First-principles data

HfZrTiSeS5 (Cm); r2SCAN+D3(BJ) (remark: doubtful: the cell and its end members may not have kept one structure); energy of mixing ΔE_mix (reference states: HfZrTiS6 and HfZrTiSe6, both in space group Cm): 1.865 meV atom⁻¹